DFT results

monoclinic Ge4N4OS (No. 8), neutral Ge vacancy (V_{Ge}) (4-fold site), 30-atom supercell, elemental reference states by DFT-LDA → formation energy E_f 10.58 eV
trigonal CaAl2Si2 (No. 164), Si-site Ge (Ge_{Si}), sublattice concentration 1/12 by GGA-PBEsol → D(E) averaged from about 0.4 eV below to about 0.4 eV above E_F 0.149 states/eV per atom